First-principles data

formula, case, method, remark, result
a free-standing (111) film of 6 cation layers cut from polar orthorhombic (Pca21) Hf0.5Zr0.5O2, "polar axis c, Hf and Zr in alternate planes, 1×2 cell, with 2 × (OH⁻ added on the positive face and H⁺ added on the negative face), doped with 2 Y for Hf and 1 O vacancy per 91 Å² cell, dopants in the outermost cation layer at the polarization's negative face", r²SCAN on r²SCAN+rVV10 geometries, the same calculation in r2SCAN+rVV10 missed its lab check; includes a lasting rearrangement of the host, segregation energy from the film's middle (negative if favorable) -1.360 eV per Y
single rhodium atom substituted into the tungsten lattice 3.1 Å beneath the (100) face, -, rev-vdW-DF2, -, height of Rh above the clean surface's top atoms -3.07 Å; displacement of Rh from the lattice site 0.01 Å; distance from Rh to the nearest W 2.74 Å; Bader charge of Rh -0.75 e; largest displacement of a host atom 0.06 Å